Calculated properties

hexagonal ClHOSr(11-20) slab in P6_3mc, hexagonal, 6.2 Å slab by SevenNet-0 (machine-learned potential) → γ_surf 0.41 J m⁻²
tetragonal BiGa2Sn2(101) slab in I4/mmm, tetragonal, 7.5 Å slab by MACE-MPA-0 (machine-learned potential) → γ_surf 0.34 J m⁻²